First-principles data

KNbTe2 (P-6m2) / r2SCAN+rVV10 / net magnetic moment: 0.00 μB per atom
Hf3MoAl2 (P-3m1), (01-12) face / r²SCAN / surface energy: 2.10 J/m²
TiSCl (Pmmn) / r2SCAN+rVV10, for the best-conducting or the mean polarisation (remark: above a zero of ε1 at 1.05 eV that is too damped to count) / energy of the lowest plasmon for the best-conducting or the mean polarisation: 21.63 eV
Al9O3N7 (R3m) / r²SCAN / volume: 10.0 Å³ per atom
Pb2TiVO6 (P4mm) / r2SCAN+U / formation energy: -2.31 eV per atom
La4Ti3O12 (R32), (11-20) face / r²SCAN / surface energy: 1.23 J/m²
ZnGa2GeN4 (Pmn2_1) / r²SCAN / bulk modulus: 192 GPa
MgHf3N4 (Pm-3m) / r²SCAN / root-mean-square Fermi velocity: 11.73 10⁵ m/s
MgInAlS4 (Imma) / evGW0 from r2SCAN / least direct gap by evGW0: 2.65 eV
ScTiTaWC4 (R3m) / GGA-PBEsol / formation energy: -0.64 eV per atom
Mg4CuAg3Sb4 (P-43m) / r²SCAN / formation energy: -0.28 eV per atom
La2Y (I4/mmm) / GGA-PBEsol / density: 6.10 g/cm³ / energy above competing phases: 33 meV/atom / states at Fermi level: 2.19 per eV per atom
Zr3Se4 (Cmmm) / r2SCAN+rVV10 / width of the hyperbolic range of photon energy: 0.00 eV / chroma C*: 26 / lightness L*: 66 / redness a*: 16 / yellowness b*: 20 / least plasma energy over polarisations: 4.06 eV
CdS (P4/nmm) / r2SCAN+rVV10 / formation energy: -0.60 eV per atom [measured: CdS (P63mc): formation enthalpy = -161.97 kJ/mol (298 K)]
K2Cu3Se3 (Cmcm) / r2SCAN+rVV10 / contrast of the reflectance between polarisations at 633 nm: 12 points
Ag2Zn2Fe(PO4)3 (Cc), element: Ag / harmonic phonons (r2SCAN+U, with PBEsol+U's Born charges) / root-mean-square displacement of Ag along one axis at 0 K by r2SCAN+U: 0.0499 Å / root-mean-square displacement of Ag along one axis at 298 K by r2SCAN+U: 0.140 Å
Gd2Mn2Ni5Cu3 (Cmc2_1) / r²SCAN / largest atomic moment: 7.16 μB / magnetisation: 0.40 T / size of the spin polarisation at Fermi level: 35 % / lead of parallel spins over the best other order: -91 meV per magnetic atom
Bi2Nb3Te5 (I-43m), temperature: 300 / Boltzmann equation in PET-MAD, on a structure that the potential relaxed and DFT didn't / mean lattice thermal conductivity at 300 K by the Boltzmann equation in a learned potential: 5.81 W/(m K) / lattice thermal conductivity in its best direction at 300 K by the Boltzmann equation in a learned potential: 5.81 W/(m K) / lattice thermal conductivity in its worst direction at 300 K by the Boltzmann equation in a learned potential: 5.81 W/(m K) / ratio of the best direction's lattice thermal conductivity to the worst's at 300 K by the Boltzmann equation in a learned potential: 1.00 / mean lattice thermal conductivity with one isotope of each element at 300 K by the Boltzmann equation in a learned potential: 5.86 W/(m K) / mean width of the phonons, as a share of their frequency, at 300 K by the Boltzmann equation in a learned potential: 0.67 %
Y2ZnGaGeAsO2 (R3m) / r2SCAN+rVV10 / formation energy: -1.91 eV per atom
Ga2GeAs2 (Imm2) / HSE / theoretical band gap: 1.22 eV
Sc5Ta2B12 (Immm) / r²SCAN (remark: the magnetic order is undecided) / largest atomic moment: 0.25 μB / magnetisation: 0.00 T / size of the spin polarisation at Fermi level: 0.00 % / lead of parallel spins over the best other order: -1 meV per magnetic atom
LuHfPt2SnBi (P-4m2) / r2SCAN with the gap of HSE06, with independent particles / film's extinction coefficient k at 365 nm: 2.84 / film's refractive index n at 365 nm: 3.42
PrRu4B4 (P4_2/n), (1 2 0) face / r²SCAN / surface energy: 2.28 J/m²
MnCl2 (Fd-3m), temperature: 300 / Boltzmann equation in the hybrid HSE06 / mean width of the phonons, as a share of their frequency, at 300 K by the Boltzmann equation in HSE06: 4.80 % / share of the lattice thermal conductivity that is tunnelling between modes at 300 K by the Boltzmann equation in HSE06: 12.00 %
YSiTe3 (R-3) / r2SCAN+rVV10 / scattering efficiency of the strongest Raman line above 50 cm⁻¹: 4047.6 10⁻⁹ per cm and steradian / scattering efficiency of all the Raman lines above 50 cm⁻¹, longitudinal ones aside: 11921.5 10⁻⁹ per cm and steradian / share of the strongest Raman line in the spectrum's area: 34 % / highest vibration at Γ, without the longitudinal shift: 506 cm⁻¹
SnV2O4F2 (C2/m), temperature: 300 / Boltzmann equation in PET-OMat, on a structure that the potential relaxed and DFT didn't / share of the lattice thermal conductivity that is tunnelling between modes at 300 K by the Boltzmann equation in a learned potential: 2.40 % / share of the heat-carrying phonons' scattering that is by four-phonon collisions at 300 K by the Boltzmann equation in a learned potential: 5.4 % / free path beyond which half of the heat is carried at 300 K by the Boltzmann equation in a learned potential: 36.6 nm / lattice thermal conductivity along a at 300 K by the Boltzmann equation in a learned potential: 7.17 W/(m K) / lattice thermal conductivity along b at 300 K by the Boltzmann equation in a learned potential: 20.34 W/(m K) / lattice thermal conductivity along c at 300 K by the Boltzmann equation in a learned potential: 9.88 W/(m K)
rhombohedral KNbO3 (R3m) / r2SCAN+rVV10 / density: 4.65 g/cm³ / energy above competing phases: -91 meV/atom / cohesive energy: 6.06 eV/atom [measured: KNbO3 (distorted perovskite, Amm2): density = 4.62 g/cm³]
YAuH2 (P4/nmm) / GGA-PBEsol / net magnetic moment: 0.00 μB per atom
LaMnAsO6 (P312), temperature: 300 / Boltzmann equation in r2SCAN / mean width of the phonons, as a share of their frequency, at 300 K by the Boltzmann equation in r2SCAN: 1.02 % / share of the lattice thermal conductivity that is tunnelling between modes at 300 K by the Boltzmann equation in r2SCAN: 2.44 %
NbVO5 (P4) / r2SCAN+rVV10 / bulk modulus: 50 GPa
Li3Hf3Ta2Co5Ge5 (R3m) / HSE / theoretical least direct gap: 1.72 eV
t-AlF3 / r²SCAN / density: 2.98 g/cm³ / energy above competing phases: 23 meV/atom / cohesive energy: 5.40 eV/atom [measured: AlF3 (R-3c): cohesive energy = 2067.5 kJ/mol (298.15 K, enthalpy of atomisation at 298 K); AlF3 (trigonal, R-3c): density = 3.1 g/cm³]